DFT results

With DFT (PBEsol), we obtain for orthorhombic Ta3VO10 (space group Amm2) (remark: doubtful) a me* of 1.29 m0.
With CHGNet 0.3.0 (machine-learned potential), we obtain for trigonal InGaAsSb (space group P3m1) (remark: without LO-TO splitting) a highest-frequency Γ mode without LO–TO splitting of 151 cm⁻¹.
Calculations on tetragonal V5Ge3 (space group I4/mcm) with DFT (PBE) yield a mean density of states in a window of roughly ±0.4 eV centred on EF of 0.767 states/eV per atom.
With DFT (LDA), we obtain for tetragonal Cs2ClBr (space group P4/mmm) (+3.6% equibiaxial strain in (001), other strain components zero) (remark: without LO-TO splitting) a highest-frequency Γ mode without LO–TO splitting of 122 cm⁻¹.